First-principles data

crystal; space group; system; theory; remark; result
ScFeBC; P4/nmm; -; DFT (r2SCAN); metallic, and in good metals electrons carry most of the heat; "B/G ratio 1.58; P-wave velocity VP 8.04 km/s; vt 4.71 km/s; average speed of sound 5.22 km/s; Debye temperature (ΘD) 701 K; amorphous limit of the lattice thermal conductivity 2.0 W/mK"
monoclinic CaPdAl₃; #11; -; DFT (r2SCAN); -; bulk resistivity times mean free path along the axis where the product is largest 22.2 ×10⁻¹⁶ Ω m²
tetragonal IrIn₅; #140; -; DFT (r2SCAN); -; "mean Ir Bader volume 23.6 Å^3; mean In Bader volume 22.4 Å^3"
cubic BaSrCeFeO₆; #216; -; hybrid DFT (HSE06); -; calculated E_gap 0.00 eV
orthorhombic Li₅CoH₈; #65; -; r2SCAN shifted to the HSE06 gap; -; "energy at which direct absorption first reaches 1 per micrometre 4.57 eV; calculated E_onset − Eg 0.99 eV; energy at which direct absorption first reaches 10 per micrometre 5.35 eV; optical absorption coefficient for vertical transitions at a wavelength of 589 nm 0.00 per μm; photovoltaic efficiency limit of a 0.5 μm film from direct optical transitions 0.0 %"
orthorhombic Rb₂UF₈; #44; -; r2SCAN shifted to the HSE06 gap + spin-orbit coupling; -; "energy at which direct absorption first reaches 1 per micrometre 4.10 eV; calculated E_onset − Eg 0.01 eV; energy at which direct absorption first reaches 10 per micrometre 4.54 eV; optical absorption coefficient for vertical transitions at a wavelength of 589 nm 0.00 per μm; photovoltaic efficiency limit of a 0.5 μm film from direct optical transitions 0.0 %"
orthorhombic La₁₀NiSb₅; #26; 121Sb Mössbauer spectroscopy; r2SCAN+rVV10; -; mean isomer shift δ with respect to InSb 1.36 mm/s
V5Mn3; P4/mmm; -; DFT (r2SCAN); -; "volume dependence of the magnetic moment, ∂ln m/∂ln V 6.23; hydrostatic bulk modulus 71.5 GPa"
trigonal TlSb(SO₄)₂; #147; -; r2SCAN shifted to the HSE06 gap; -; "refractive index perpendicular to the c axis at 589 nm 1.86; refractive index along the c axis at 589 nm 1.89"
trigonal TlY(SeO₄)₂; #164; -; DFT (r2SCAN); -; me* 0.62 mₑ
tetragonal Sr₂BiAs₂; #127; -; r2SCAN+rVV10; -; "color coordinate L* 74; redness (a*) -1; CIELAB yellow-blue coordinate b* 0.00; CIE 1976 a,b chroma 1"
trigonal BaSrAl₄O₈; #162; -; r2SCAN shifted to the HSE06 gap; -; "long-wavelength refractive index 1.68; ε_inf 2.82; optical constant n at 589 nm 1.70; optical birefringence (λ → ∞) 0.004; birefringence Δn at 589 nm 0.004; constringence 58"